Computed values

compound, symmetry, theory, lowest optical phonon at the zone centre (negative if imaginary) [cm⁻¹]
Cd4ZnS5, I-4m2, DFT (r2SCAN), 42.15